DFT results

Calculations on CdSrI4 (Cmcm, no. 63) with r2SCAN yield a shear modulus μ of 5 GPa and a Young's modulus of elasticity of 12 GPa.
With r2SCAN+U+rVV10, we obtain for VTa2O7 (Cmmm, no. 65) a calculated bandgap energy of 1.3 eV.